Computed values

a substrate-free ZrO2 film with a thickness of 2 cation layers, cut parallel to the (010) plane of the polar Pca21 crystal (P ∥ c, 2 × (O → 2 F) per face, 27 Å² cell) was studied in r2SCAN+rVV10 (remark: the same calculation in HSE06 missed its lab check; it may have no barrier to the lower form; only metastable; the k-mesh can miss a band edge), where its depth of the bulk valence band maximum below the average of the two surface vacuum levels equals 9.89 eV.
a freestanding (100)-oriented tetragonal Hf0.5Zr0.5O2 (P42/nmc) thin film with a thickness of 8 cation layers (orientation referred to a 3.6 × 3.6 × 5.2 Å cell, alternate Hf and Zr planes, 1 replacements of 3 O by 2 N on each surface per 37 Å² cell) was studied in HSE06 on r2SCAN+rVV10 geometries (remark: this method missed its lab check; it may have no barrier to the lower form; only metastable; the k-mesh can miss a band edge), where its E_vac − E_VBM(bulk) on the side with the higher vacuum level equals 7.06 eV and its ionization energy from the bulk VBM at the surface with the lower vacuum level equals 6.82 eV.
a substrate-free HfO2 film with a thickness of 6 cation layers, cut parallel to the (111) plane of the polar Pca21 crystal (polar axis c, with 1 × (OH⁻ added on the positive face and H⁺ added on the negative face), doped with 2 N for O and 1 O vacancy per 45 Å² cell, dopants in the outermost cation layer at the polarization's positive face) was studied in r2SCAN+rVV10 (remark: not checked against measurements; includes a lasting rearrangement of the host; sensitive to the arrangement of H; the k-mesh can miss a band edge), where its IE (positive polar face) equals 6.18 eV, its ionization potential (IP) of the negative polar face equals 5.59 eV, its Eea (positively polarised face) equals 2.16 eV, its Eea (negatively polarised face) equals 1.56 eV and its computed band-gap energy (counting any surface states) equals 4.03 eV.